According to PBEsol, BGaIn$_4$Sb$_6$ in Cm, No. 8 has an E$_{form}$ of 0.10 eV/atom. According to rSCAN, Li2NbOsS6 in R-3 (remark: doubtful: it includes the strain energy of another functional's geometry) has an E$_{form}$ of -0.75 eV/atom. At the PBE level, C$_4$Mn$_4$Y in P4$_2$/nmc, No. 137 shows an E$_{form}$ of 0.08 eV/atom. At the r²SCAN+D3(BJ) level, In$_5$P$_3$Sb$_2$ in R3m, No. 160 (remark: doubtful: it includes the strain energy of another functional's geometry) shows an E$_{form}$ of -0.24 eV/atom. According to MACE-MPA-0 (machine-learned potential), BInLi$_3$ in Pm$\bar{3}$m, No. 221 has an E$_{form}$ of 0.32 eV/atom. According to LDA, TiWO5 in I4mm has an E$_{form}$ of -2.71 eV/atom. At the PBE+D4 level, Ga$_8$S$_3$Se$_3$Te$_2$ in P3m1, No. 156 (remark: doubtful: it includes the strain energy of another functional's geometry) shows an E$_{form}$ of -0.50 eV/atom. At the PBEsol level, GeIrPdSi in Pmn2$_1$, No. 31 shows an E$_{form}$ of -0.57 eV/atom. According to LDA, HfGeN2 in P4/mmm has an E$_{form}$ of -0.84 eV/atom. According to PBE, Cs$_2$PbTe$_3$ in Cmcm, No. 63 (remark: doubtful: it includes the strain energy of another functional's geometry) has an E$_{form}$ of -0.76 eV/atom. At the PBE level, Cd6PAs3 in R-3m shows an E$_{form}$ of 0.12 eV/atom. According to AM05, Al$_2$LuO$_6$Y in P$\bar{3}$m1, No. 164 (remark: doubtful: it includes the strain energy of another functional's geometry) has an E$_{form}$ of -3.24 eV/atom. Experimentally, SnSb2Te4 (R-3m) has a formation enthalpy of -143.6 kJ/mol (298 K, EMF measurements). According to LDA, SnSb2Te4 in R-3m has an E$_{form}$ of -0.18 eV/atom. According to SevenNet-l3i5 (machine-learned potential), GeNi$_6$Si$_5$ in Pmm2, No. 25 (remark: doubtful: it relaxed to a cell whose proportions differ from the given one's by over 8%) has an E$_{form}$ of -0.41 eV/atom. According to PBEsol, F$_6$FeK$_3$ in Fm$\bar{3}$m, No. 225 has an E$_{form}$ of -2.55 eV/atom. According to PBE, Al$_9$Ta$_2$Ti in Fmmm, No. 69 (remark: doubtful: it includes the strain energy of another functional's geometry) has an E$_{form}$ of -0.35 eV/atom.